Mo₄W₅ in P-3m1, on the lattice of Ta4W5 | MS-B86bl | DOS within ~0.2 eV of E_F: 0.533 states/eV per atom